According to PBEsol on HSE06 geometries, Ca substituting for Al paired with Ca substituting for Al (CaAl–CaAl) in wurtzite AlN in P6₃mc, no. 186 (charge -1, spin 1/2, about Cs symmetry, nucleus: N with 4 Al at 1.88 to 1.91 Å, 2.89 Å from the atom with the most spin, mean of 2 alike) has an a_iso(¹⁴N) of 0.46 MHz, a ¹⁴N dipolar HFCC A_dip (A∥ = A_iso + 2A_dip) of 1.12 MHz, a CQ(¹⁴N) of -0.33 MHz and a Voronoi spin population of the atom of 0.019 electrons.